First-principles data

1. Al(Me-amd)I2 adsorbed on Al/Cu-terminated θ-CuAl2(101), Me-amd: N,N'-dimethylacetamidinate: detailed balance with unit sticking on rev-vdW-DF2 (remark: this method missed its lab check on binding energies) desorption rate constant at 200 °C, log10(k/s⁻¹) 2.0, desorption rate constant at 300 °C, log10(k/s⁻¹) 5.0, desorption rate constant at 400 °C, log10(k/s⁻¹) 7.2
2. a shorted capacitor of polar (Pca21) Hf0.5Zr0.5O2 (001) between W(110) electrodes, 8 cation planes thick, ordered alloy, bcc W strained to fit the film, single domain, polarization counted from cubic fluorite, with Ge in place of all the outermost cations at its top interface, polarized away from the top interface, at the interface that the polarization points toward: r2SCAN+rVV10 (remark: not checked against measurements; an interface reacted) density of atomic contacts across the interface between film-side Hf and electrode-side W 15.1 per nm², closest Hf(film)···W(electrode) contact 2.87 Å, mean contact distance between the film's hafnium and the electrode's tungsten atoms 3.33 Å
3. amorphous In-Ga oxide (In:Ga = 1:2), O atom (bonded to 1 In and 2 Ga; 2.24 Å from the defect) at an O vacancy holding one H (charge -1; as H on metal; the missing O was bonded to 3 Ga; nearest metals Ga at 1.6 Å, In at 2.2 Å, Ga at 2.3 Å, Ga at 2.9 Å and Ga at 3.4 Å): r2SCAN (remark: not checked against measurements; a learned potential made the glass; metals trap two of the electrons, and in HSE06 such forms are almost never as stable as charge +1; without the cell's charged background, about 0.2 eV higher per unit of positive charge; with the core hole its sign may differ) ΔEB(O 1s, initial state) with respect to the pristine-film O average -0.05 eV, initial-state contribution to the O 1s binding energy shift, referenced to the same atom with no defect present -0.39 eV
4. B diffusion in fcc Rh along the Σ3 (112) symmetric tilt grain boundary with tilt axis [1-10]: r2SCAN (remark: this method missed its lab check) ΔE_seg (reference: most stable solute site in bulk Rh, negative = segregation favored) -1.08 eV
5. a-Si3N4 (4.3 F nm⁻², 4.3 NH nm⁻²), etch step (*N)2(*NH)SiF + HF(g) → (*N)2SiF2···*NH2 (HF adding across the Si-N back bond (to *NH)), at the Si that starts bonded to F at 1.59, N at 1.69, N at 1.80 and N at 1.84 Å, 1.16 nm² cell: transition-state theory on RPBE//r2SCAN+rVV10 (remark: r2SCAN+rVV10 missed its lab check on barriers; its edge-sharing tetrahedra may be unusually reactive; one patch of a glass that a learned potential made; one site of one small amorphous model; the surface is metastable, as it has a lower form) base-10 logarithm of the reaction rate in s⁻¹ per unoccupied site, starting from the gaseous reactant at 1 Torr and 25 °C -24.4, base-10 logarithm of the reaction rate in s⁻¹ per unoccupied site, starting from the gaseous reactant at 1 Torr and 250 °C -12.9, base-10 logarithm of the reaction rate in s⁻¹ per unoccupied site, starting from the gaseous reactant at 1 Torr and 600 °C -6.7, log10(k/s⁻¹) for barrier crossing from the adsorbed state at 25 °C -18.1, log10(k/s⁻¹) for barrier crossing from the adsorbed state at 250 °C -5.2
6. dissociation of adsorbed MoOCl3 into MoCl3* and O* on Si-terminated Mo5Si3(110): r2SCAN+rVV10//rev-vdW-DF2 (remark: this method puts whole depositions too far uphill; a bond is so stretched that an adsorbate may be little more than its pieces) reaction energy with each species adsorbed separately -1.26 eV
7. hafnium mononitride (HfN) (Fm-3m), unsupported (100) film with a thickness of 2.25 nm, made, 10 atomic layers, 300 K, current along [011]: PBEsol on rescaled r2SCAN geometries (remark: not checked against measurements) ballistic conductance per unit width 30.5 G₀/nm, ballistic conductance per unit area 1.05 ×10¹⁵ S/m², ratio of ballistic conductance per cross-sectional area to that of the bulk 0.901, relative conductivity σ/σ_bulk (constant-τ approximation, same τ for both) 0.795
8. a-In–Ga–Zn–O with cation ratio In:Ga:Zn = 2:1:2, O atom (bonded to 2 In and 1 Zn; 3.29 Å from the defect) at an O vacancy holding two H (charge 0; as two H on metals; the missing O was bonded to 2 In and 1 Zn; nearest metals Zn at 2.0 Å, In at 2.1 Å, Zn at 2.9 Å, In at 3.1 Å and Zn at 3.4 Å): r2SCAN (remark: not checked against measurements; a learned potential made the glass; includes a lasting rearrangement of the glass; with the core hole its sign may differ) ΔEB(O 1s, initial state) with respect to the pristine-film O average -0.30 eV, initial-state contribution to the O 1s binding energy shift, referenced to the same atom with no defect present 0.43 eV
9. polar orthorhombic (Pca21) Hf0.5Zr0.5O2 with Sn on 6.25% of the cation sites, (111) film at 0% biaxial strain, one quasi-random Hf15Zr15Sn2O64 cell, uniform polarization reversal with the polar and spacer layers swapping roles: r2SCAN+rVV10 (remark: not checked against measurements) energy of the switched state relative to the initial state, with the dopant sites unchanged 0.1 meV per formula unit, ½ΔP on switching, c-axis component 52.1 μC cm⁻², Ps (⊥ film plane) 30.4 μC cm⁻²
10. alpha-aluminium oxide (R-3c), C_Al–v_Al complex, charge +2, spin 2, about C1 symmetry, nucleus: Al with 6 O at 1.83 to 2.01 Å, 1.86 Å from the atom with the most spin: DD-PBE0 on HSE06 geometries (remark: the ground state is unsure; the isotropic part lacks core polarization) ²⁷Al Fermi contact coupling A_iso -7.38 MHz, b(²⁷Al) = (A∥ − A_iso)/2 0.33 MHz
11. reaction Pt(CH2CHCH2)* + O* → Pt* + CH2CH(CH2)O* on Pt(111): r2SCAN+rVV10//rev-vdW-DF2 (remark: this method puts whole depositions too far uphill) reaction energy with each species adsorbed separately 0.69 eV
12. rutile (titania), Pd_Ti, net spin 2 μB at charge +2 and 1 μB at charge +1: HSE06 (remark: the same atoms are lower as another defect; depends on the cell's size; the host also self-traps holes; such energies were too low in their lab check) vertical valence-band-to-defect transition energy, initial charge +2 1.38 eV
13. extra Sc atom in organosilicate glass (SiCOH) with one methyl group to three Si, Fermi level at mid-gap: DD-PBE0 on r2SCAN geometries (remark: not checked against measurements; the glass is a bond-switching model; a higher charge may be more stable) minimum-energy charge state q 1 e
14. amorphous indium zinc oxide with an atomic In:Zn ratio of 1:5, O atom (bonded to 1 In and 3 Zn; 3.49 Å from the defect) at an O vacancy holding one H (charge +1; as H on metal; the missing O was bonded to 2 In and 2 Zn; nearest metals Zn at 2.0 Å, In at 2.2 Å, Zn at 2.3 Å, In at 2.4 Å and In at 2.8 Å): r2SCAN (remark: not checked against measurements; a learned potential made the glass; without the cell's charged background, about 0.2 eV higher per unit of positive charge; with the core hole its sign may differ) ΔEB(O 1s, initial state) with respect to the pristine-film O average 0.02 eV, initial-state contribution to the O 1s binding energy shift, referenced to the same atom with no defect present 0.02 eV
15. a-In–Ga–Zn–O with cation ratio In:Ga:Zn = 1:2:1, Ga atom (bonded to 5 O at 1.92 to 2.04 Å), defect-free, quenched sample 8: r2SCAN with semicore states (remark: such values missed their lab check; a learned potential made the glass) ⁷¹Ga quadrupole coupling constant (C_Q) 22.8 MHz
16. a-In–Ga–Zn–O with cation ratio In:Ga:Zn = 2:3:1, O atom (bonded to 2 In, 1 Ga and 1 Zn at 1.93 to 2.40 Å), defect-free, quenched sample 7: r2SCAN with semicore states (remark: such values missed their lab check; a learned potential made the glass) ¹⁷O quadrupolar coupling constant C_Q -2.26 MHz